{"formula": "Mg₃NiO₄", "sg": "Pm3̄m", "case": "transition: Néel", "xc": "r2SCAN linear response", "T_N^MFA (linear response) [K]": 666, "Weiss temperature from linear-response exchange parameters [K]": -681, "magnon bandwidth from linear-response theory [meV]": 196, "spin-wave velocity (linear response) [km/s]": 72.0}